DFT results

r²SCAN run on orthorhombic Cu₂ZnO₄ [Pbcm] finished: shortest Cu–O bond length = 1.81 Å, shortest Zn–O bond length = 2.09 Å
r2SCAN+rVV10 run on hexagonal NaTi₃Bi₅ [P6/mmm] finished: shortest Ti–Bi bond length = 2.86 Å, shortest Ti–Ti bond length = 2.86 Å, shortest Na–Bi bond length = 3.88 Å
r²SCAN run on hexagonal Y₆IrSi₂ [P-62m] finished: shortest Y–Ir bond length = 2.92 Å, shortest Y–Si bond length = 2.97 Å
r²SCAN run on orthorhombic ScCo₂Zn [Cmcm] finished: shortest Co–Co bond length = 2.36 Å, shortest Co–Zn bond length = 2.56 Å, shortest Sc–Co bond length = 2.62 Å
r²SCAN run on tetragonal Sr₄PdPt [P4/mmm] finished: shortest Sr–Pt bond length = 3.19 Å, shortest Sr–Pd bond length = 3.22 Å
r²SCAN run on rhombohedral K₂SrZn₃F₁₂ [R-3m] finished: shortest Zn–F bond length = 1.87 Å, shortest Sr–F bond length = 2.56 Å, shortest K–F bond length = 2.58 Å
r2SCAN+rVV10 run on rhombohedral Ba₃S₂ [R-3m] finished: shortest Ba–S bond length = 3.13 Å
r2SCAN+rVV10 run on rhombohedral Na₂AuInI₆ [R3] finished: shortest Au–I bond length = 2.69 Å, shortest In–I bond length = 2.86 Å, shortest Na–I bond length = 3.08 Å
r2SCAN+rVV10 run on monoclinic Au₂ZrTe₃ [C2/m] finished: shortest Au–Te bond length = 2.66 Å, shortest Zr–Te bond length = 2.90 Å
r²SCAN run on monoclinic NiRh₂Ir₃ [C2/c] finished: shortest Ni–Rh bond length = 2.64 Å, shortest Ir–Ir bond length = 2.65 Å
r²SCAN run on monoclinic Zr₂Au₆In [C2/m] finished: shortest Au–Au bond length = 2.86 Å, shortest Au–In bond length = 2.89 Å, shortest Zr–Au bond length = 2.90 Å
r2SCAN+rVV10 run on trigonal Cs₃H₂Br [P-3m1] finished: shortest Cs–H bond length = 3.20 Å, shortest Cs–Br bond length = 3.55 Å
r²SCAN run on CaPtSb [P-6m2] finished: shortest Pt–Sb bond length = 2.60 Å, shortest Ca–Sb bond length = 3.32 Å
r2SCAN+rVV10 run on orthorhombic Sr₄As₃ [Pbam] finished: shortest As–As bond length = 2.52 Å, shortest Sr–As bond length = 3.00 Å
r²SCAN run on LaCu2Ge2 [I4/mmm] finished: shortest Cu–Ge bond length = 2.46 Å, shortest La–Ge bond length = 3.25 Å
r²SCAN run on rhombohedral Pb₂MgTeO₆ [R-3] finished: shortest Te–O bond length = 1.93 Å, shortest Mg–O bond length = 2.09 Å, shortest Pb–O bond length = 2.63 Å